DFT results

When Ge₃C in P3m1 (ε_biax = -0.8% in the (0001) plane) is calculated with GFN1-xTB (tight binding), the electronic DOS in a window of about ±0.2 eV centered on the Fermi energy is 0.132 states/eV per atom, the E_strain is 1.320 meV/atom and the mean in-plane stress σ_∥ (positive = tensile) is -1.480 GPa.